hybrid DFT (HSE06) run on tetragonal O4 Ru1 Sr1 (space group I41/a) finished: computed lowest direct bandgap = 2.23 eV
G0W0 with spin-orbit coupling run on tetragonal Cd4 Ge3 P8 Si1 (space group P-4) finished: computed Eg = 1.9 eV
DFT (r2SCAN) run on monoclinic Hf1 N6 Zr4 (space group C2/m) finished: shear modulus of elasticity = 150 GPa, Young's modulus of elasticity = 368 GPa
r²SCAN+rVV10 run on rhombohedral Bi1 Pb2 Rb1 Se4 (space group R3m) finished: V/N = 31 Å^3/atom
DFT (r2SCAN) run on hexagonal Al2 Ga1 N3 (space group P61), (10-10) surface plane finished: surface formation energy = 2.3 J/m^2
r²SCAN+rVV10 run on NaLi3TiO4 (space group I41/a) finished: V/N = 11 Å^3/atom
HSE06, as a correction to r²SCAN+rVV10 run on LiBiF6 (space group P-1), (001) surface finished: ionization energy (HSE06) = 12.23 eV, EA (HSE06, most stable surface) = 8.14 eV
DFT (r2SCAN) run on orthorhombic Ho1 Ni1 Si2 (space group Cmcm) finished: D_calc = 7.31 g/cm³, energy relative to the most stable decomposition products = -28 meV per atom, N(EF) = 0.33 per eV per atom
DFT (r2SCAN) run on cubic Ag1 Ba2 Bi1 O6 (space group Fm-3m) finished: net magnetic moment μ = 0.0 Bohr magnetons per atom
DFT (r2SCAN) run on tetragonal Mo3 Si5 Zn1 (space group I4mm) finished: E_form = -0.3 eV atom⁻¹
DFT (r2SCAN) run on rhombohedral Ca1 Gd1 O2 (space group R-3m) finished: E_form = -3.1 eV atom⁻¹
DFT (r2SCAN) run on trigonal diyttrium carbide (Y2C) (space group P-3m1) finished: D_calc = 4.48 g/cm³, energy relative to the most stable decomposition products = 21 meV per atom, cohesive energy per atom = 5.68 eV atom⁻¹, N(EF) = 0.59 per eV per atom